Computed values

r2SCAN+SOC predicts that c-Zr3N4 (+2% isotropic strain within the (001) plane) has a total energy per atom referenced to zero strain of 9.483 meV per atom and an average in-plane stress (tensile positive) of 6.307 GPa.
DFT (r2SCAN) predicts that TaNbVN3 (space group P3, No. 143) has an e-ph resistivity at 300 K (I ∥ ab) of 22.24 μΩ cm, a phonon resistivity ρ_ph parallel to c at T = 300 K of 27.65 μΩ cm, an EPC constant λ of 0.148 and an electron mean free path (EMFP) at 300 K of 17.86 nm.
MACE-MPA-0 (machine-learned potential) gives Ti3Mg5 (space group Pmmm) a bulk modulus B of 59 GPa.
DFT (r2SCAN) predicts that PbSnS2 (space group P4/mmm) has a mean atomic volume of 25.7 A^3/atom.
evGW@r2SCAN predicts that Sc2GaAlN4 (space group P2/m, No. 10) (+2% strain along [100], no Poisson relaxation) has a theoretical band-gap energy of 2.76 eV.
DFT (r2SCAN) predicts that Ag4HClBr2 (space group P2/m, No. 10) has a heat of formation of -0.34 eV/atom.
r2SCAN+D3(BJ)-ATM predicts that Al4BAs3Bi2 (space group R3m, No. 160) has a heat of formation of 0.01 eV/atom.
SCAN+rVV10 gives Mo3AsP2 (space group P-62c, No. 190) a mean atomic volume of 14.8 A^3/atom.
PET-OMAD-S (machine-learned potential) gives Zr3WSi2 (space group Fmm2) a wavenumber of the lowest-lying optical phonon at the Brillouin zone centre (negative if imaginary) of 106.6 cm-1.
DFT (r2SCAN) gives InGaN2 (space group P-4m2, No. 115) (external pressure of 10 GPa) a cell parameter a of 3.283 Å, a unit-cell edge length c of 4.717 Å, a crystallographic density D_x of 6.941 g cm⁻³, a mean NN distance of 1.983 Å, a shortest N nearest-neighbour distance of 1.941 Å and a maximum distance from N to its first-shell neighbors of 2.109 Å.
DFT (r2SCAN) gives InAlSe2 (space group P-1, No. 2) a direction-averaged optical dielectric constant of 7.670 and an isotropically averaged refractive index n(λ → ∞) of 2.769.
DFT (r2SCAN) gives Y2Ag5PtP2 (space group Fmm2, No. 42) a density of states N(E) averaged over approximately E_F ± 0.4 eV of 0.292 states/eV per atom, a max. Γ phonon freq. (computed cell) of 331.5 cm-1 and a mixing enthalpy with respect to P4mm YPt3P and P4mm YAg3P of 16.00 meV per atom.